Simulation summary

We ran DFT (r2SCAN) on a (112̄0)-oriented surface of Ti₃Co₂Cu [P3̄m1] (t_film = 8.4 Å) (remark: doubtful) and found that its magnetic moment is 0.04 Bohr magnetons per atom.